Simulation summary

hybrid DFT (HSE06) predicts that a near-interface O vacancy with 2 incorporated H atoms in an amorphous Al₂O₃/bixbyite In₂O₃(001) stack (4.7 Å inside the bixbyite In₂O₃ layer, measured from interface 1) (remark: one site in one model; not checked against measurements) has a binding energy (positive if bound) relative to 2 separate atoms of interstitial H 7.3 Å into the bixbyite In2O3 (Fermi level at the CBM of bixbyite In2O3) of 0.12 eV.
DFT (PBEsol) gives layered hexagonal (held flat) Ga0.75Sc0.25N with Lu on 16.7% of the cation sites (stress-free, one quasi-random Ga28Sc12Lu8N48 cell) (remark: not checked against measurements) a relative energy (wurtzite phase = 0) of 135.7 meV per formula unit.
optB88-vdW//r²SCAN+rVV10 gives the reaction Mo(MeCp)(CO)2(NO) → Mo(MeCp)(CO)(NO)* + CO (Mo(MeCp)(CO)2(NO) = dicarbonyl(methylcyclopentadienyl)(nitrosyl)molybdenum) on amorphous SiO2 with 4.1 OH per nm² (1.45 nm² cell) (remark: r2SCAN+rVV10 missed its lab check on barriers; a lower path may exist; one patch of a glass that a learned potential made; the slab has a lower form) a transition-state energy relative to the adsorbed state of 2.08 eV and an ETS − E(separated reactants) of 0.68 eV.
TASK on r²SCAN geometries predicts that InP (space group F-43m) doped with 6.1×10²⁰ cm⁻³ Be occupying 3.12% of the In sublattice (ordered doping with neutral centers, lattice parameters constrained to undoped r2SCAN+rVV10 values, excluding spin-orbit coupling) (remark: not checked against measurements) has a folding-corrected band slope dE/dk at the Fermi surface relative to the undoped band's of 0.97, a Fermi-surface spectral weight of the unfolded band of 98 %, a projection of the band onto Be atoms at the Fermi surface of 0.4 % and a pre-doping band weight on the replaced atom at EF of 0.8 %.
LC-ωPBE-D3(BJ)/SMD//B3LYP-D4 with no outer waters gives the aqueous conversion of [FeCl(OH)(H2O)4] (octahedral, quintet) to [FeCl(OH)(H2O)3] (trigonal bipyramidal, quintet) (stoichiometry completed with H₂O(l)) (remark: not checked against measurements) a standard Gibbs energy change at 25 °C of -16.5 kJ/mol.
PBEsol (partly with r²SCAN force constants) + T-matrix and Boltzmann transport predicts that Li on Ga's site in wurtzite GaN (P63mc) (charge -2, no free-carrier scattering, averaged over directions) (remark: the same calculation in r2SCAN missed its lab check on dopants that give free carriers; the defect's scattering is probably a little low) has a κ_lat(300 K) at a defect concentration of 1×10¹⁷ cm⁻³ of 224 W/(m·K), a κ_lat(300 K) at a defect concentration of 1×10¹⁸ cm⁻³ of 222 W/(m·K), a lattice heat conductivity for 1 × 10¹⁹ defects per cubic centimeter at 300 K of 200 W/(m·K), a κph (T = 300 K, N_def = 1 × 10²⁰ cm⁻³) of 125 W/(m·K) and a phononic thermal conductivity at 300 K with 1 × 10²¹ defects per cubic centimetre of 46.5 W/(m·K).
RPBE predicts that pseudomorphic Pd on Cu(111) (remark: the same calculation in r2SCAN+rVV10 missed its lab check on wetting) has a per-atom atomization energy of the first adsorbed monolayer, to free atoms and the bare substrate of 3.19 eV and an energy change per atom on swapping the first monolayer with the substrate's outermost layer of 0.10 eV.
r²SCAN+rVV10 predicts that the reaction CHO2* → CHO* + O* at a full inhibitor layer of HCOOH (bound by HCOOH → CHO2* + ½ H2; 5.6 per nm²) on bare TiN(100) (1.78 nm² cell) (remark: this method missed its lab check on layers' densities and losses; the products may lie far above their lowest places) has a reaction energy with products adsorbed of 2.28 eV.
r²SCAN+rVV10 predicts that an inhibitor layer of iodoethane (bound by EtI → C2H4* + I* + ½ H2) on Ru (0001), bare (surface cell area 1.57 nm², 0.6 molecules nm⁻²) (remark: the first product reacted further) has a mean C-Ru bond length to the surface of 2.27 Å, an average Bader charge on each molecule's largest adsorbed fragment of -0.35 e and a change in the cell's dipole moment from the uninhibited surface (positive if its positive end points outward) of 0.46 e Å.
DFT (r2SCAN) gives a Zn atom (bonded to 3 O; to 4 O without the defect; 2.12 Å from the defect) at an O vacancy (charge 0; the missing O was bonded to 1 In and 2 Zn; nearest metals Zn at 1.6 Å, In at 1.8 Å, Zn at 2.1 Å, Zn at 3.8 Å and In at 4.0 Å) in reduced-density amorphous InGaZnO₄ (ρ = 5.24 g cm⁻³) (remark: such values missed their lab check; a learned potential made the glass) a nuclear quadrupole coupling constant C_Q of ⁶⁷Zn of 34.1 MHz and an EFG asymmetry parameter η of 0.55.
DFT (r2SCAN) predicts that a Zn atom (bonded to 4 O; 2.48 Å from the defect) at an O vacancy (charge 0; the missing O was bonded to 1 Ga and 3 Zn; nearest metals Zn at 1.5 Å, Ga at 1.7 Å, Zn at 1.8 Å, Zn at 2.5 Å and Ga at 3.3 Å) in a-Ga-Zn-O (cation ratio Ga:Zn = 1:1) (remark: not checked against measurements; a learned potential made the glass; with the core hole its sign may differ) has an initial-state chemical shift of the Zn 1s binding energy from its mean in the defect-free film of 0.49 eV and a Zn 1s binding energy shift in the initial-state approximation, relative to the same atom without the defect of 0.11 eV.
r²SCAN ΔSCF on r²SCAN+rVV10 geometries gives a Si atom (in C3H9Si; bonded to 3 C, and to N of the surface) of the adsorbed product of the step SiMe3(NMe2) → SiMe3* + NMe2* on bare AlN(10-10) (coverage 1.08 per nm²) (remark: not checked against measurements; the product may have lower forms) a Si 2p3/2 binding energy shift with respect to Si bound to one N and 3 C in gaseous (dimethylamino)trimethylsilane of -0.10 eV, an initial-state part of the Si 2p3/2 shift (relative to Si bonded to N and 3 C in gaseous SiMe3(NMe2)) of 1.19 eV and a final-state (screening) part of the Si 2p3/2 shift (relative to Si bonded to N and 3 C in gaseous SiMe3(NMe2)) of -1.29 eV.